Formula  Symmetry  System  Functional  Remark  Result
α-quartz silica  -  complex formed by a phosphorus substitutional on silicon and a phosphorus substitutional on silicon, charge +1, spin 1/2, about C1 symmetry, nucleus: O with 2 P at 1.50 to 1.93 Å, 1.93 Å from the atom with the most spin  r2SCAN on HSE06 geometries  this charge is never the stable one  ¹⁷O CQ -6.51 MHz; site spin magnetisation (Voronoi-cell integration) 0.166 electrons
the reaction cyclo[CH(SiH2)CHCHCHCH]* → cyclo[CH(SiH)CHCHCHCH]* + H* on Si-terminated NbSi2(10-12)  -  -  harmonic transition-state theory on rev-vdW-DF2  this method missed its lab check on barriers  log10(kf/s⁻¹) at 200 °C 6.1; log10(kf/s⁻¹) at 300 °C 7.4; log10(kf/s⁻¹) at 400 °C 8.3; log10 kb (s⁻¹ per site, unit coverages) at 300 °C 6.8
h-boron nitride  #194  aluminum substitutional on boron  DD-RSH-CAM  -  dNN(Al–N) at q = +1 1.74 Å; off-center displacement of Al (charge state +1) 1.02 Å; dNN(Al–N) at q = 0 1.74 Å; off-center displacement of Al (charge state 0) 0.89 Å; dNN(Al–N) at q = -2 1.82 Å; off-center displacement of Al (charge state -2) 0.90 Å
180°-twisted WS2-on-MoS2 bilayer with eclipsed cations and staggered anions (AbA CbC)  -  sites lettered from the bottom, anions in capitals, strained to a common lattice  rev-vdW-DF2  not checked against measurements; sensitive to the choice of valence shells  ΔE_tot w.r.t. AbA BaB stacking 17.85 meV per unit cell; distance from the top atomic plane of the lower layer to the bottom atomic plane of the upper layer 3.113 Å